{"formula": "bare NiSi(010), in the setting Pnma, whose b is the shortest axis", "case": "recoil ejection of Si from the surface, kick along the outward normal to the Si atom, which has 4 Si-Ni and 1 Si-Si bonds to the surface and lies 0.01 Å below the highest atom, 1.13 nm² cell at 0 K, one trajectory after a recoil of 7.208 eV", "xc": "r²SCAN molecular dynamics", "potential energy gain after 77.07 fs [eV]": 5.47, "potential energy gain after 102.76 fs [eV]": 5.81, "potential energy gain after 135.76 fs [eV]": 6.05}
{"formula": "gas-phase dissociative electron attachment e⁻ + SeH(hmds) → Se(hmds)⁻ + H", "case": "hmds: bis(trimethylsilyl)amido", "xc": "ωB97M-V//ωB97X-D3(BJ)", "remark": "not checked against measurements", "thermochemical threshold Eth(0 K) [eV]": 0.85}
{"formula": "alpha-aluminium oxide", "case": "La_{Al}, net spin moment: 2 μB for charge +2, 1 μB for charge +1", "xc": "r2SCAN meta-GGA", "remark": "one charge would lose its carrier to a band", "ΔQ (+2/+1) [amu^½ Å]": 1.08, "maximum atomic displacement between charge states +2 and +1 [angstrom]": 0.06}
{"formula": "GaN(10-10) (clean surface)", "case": "Al atom (bonded to O and 2 C, and to N of the surface) of intact adsorbed AlMe2(OiPr), coverage 1.01 × 10¹⁴ cm⁻²", "xc": "PBEsol ΔSCF on r²SCAN+rVV10 geometries", "remark": "not checked against measurements; at best metastable, as a reacted form is lower", "relative Al 2p3/2 binding energy (zero at Al bonded to O and 2 C in gas-phase Me2AlOiPr) [eV]": -1.93}
{"formula": "polar orthorhombic (Pca21) Hf0.5Zr0.5O2 with Sr on 3.12% of the cation sites and compensating vacancies on 1.56% of the O sites", "case": "(001) film with εxx = εyy = +2% in the film plane, one Zr16Hf15SrO63 SQS supercell, homogeneous reversal, former spacer layers carrying the polarization afterwards and former polar layers acting as spacers", "xc": "HSE06 on r²SCAN+rVV10 geometries", "remark": "not checked against measurements; the path passes a structure below both polar states; may be too low, as this method's own top may lie elsewhere", "ΔEsw (switching barrier) [meV per formula unit]": 10.3}
{"formula": "amorphous In-Zn oxide (In:Zn = 1:1)", "case": "Zn atom (neighbours O at 1.97, 1.99, 2.01 and 2.13 Å; nearest metal Zn at 2.85 Å; 2.23 Å from the defect) at interstitial H (charge +1; as a hydroxyl; nearest metals Zn at 2.2 Å, In at 2.6 Å, In at 2.7 Å, In at 2.7 Å and In at 2.9 Å)", "xc": "r2SCAN meta-GGA", "remark": "such values missed their lab check; a learned potential made the glass", "nuclear quadrupole coupling constant C_Q of ⁶⁷Zn [MHz]": 10.4, "EFG asymmetry parameter η": 0.65}
{"formula": "dimerized Si(100) (2×1) with a monolayer of F, one on each dimer atom", "case": "N atom (in C9H17N2Zr; bonded to 2 C and Zr; one of 2 alike) of reacted ZrCp(NMe2)3 (split into C9H17FN2Zr (with F from the slab, on F) and C2H6N (on Si)), coverage 0.85 × 10¹⁴ cm⁻²", "xc": "r²SCAN+rVV10", "remark": "other products may be lower", "minimum N–C bond length [angstrom]": 1.44, "longest N–C bond [angstrom]": 1.45, "d_N-Zr [angstrom]": 2.05, "height above the topmost non-hydrogen atom of the adsorbate-free surface [angstrom]": 3.5}
{"formula": "bare Co(0001) surface", "case": "C atom (in C11H10Co2O5; bonded to O and Co, and to Co of the surface) of the adsorbed product of the step CCTBA → CO* + C11H10Co2O5* (CCTBA dissociates at its Co-C bond), coverage 1.19 × 10¹⁴ cm⁻²", "xc": "r²SCAN+rVV10", "remark": "the product may have lower forms", "d_C-O [angstrom]": 1.18, "d_C-Co [angstrom]": 1.97, "bond length between adsorbate C and surface Co [angstrom]": 1.86, "height above the topmost non-hydrogen atom of the adsorbate-free surface [angstrom]": 1.8}